Calculated properties

PET-OMat-S (machine-learned potential) gives NbCoSi (space group F-43m) an atomic volume of 15 Å³ per atom.
HISS+SOC gives La2GaSi3 (space group Pmm2) an atomic volume of 22 Å³ per atom.
SOGGA gives PbSnSSe (space group P2/m) (+1.6% biaxial strain in the (010) plane) an atomic volume of 26 Å³ per atom.
DFT-PBEsol predicts that CdZn3Se3Te (space group Cm) (-1.5% [001] uniaxial strain) has an atomic volume of 25 Å³ per atom.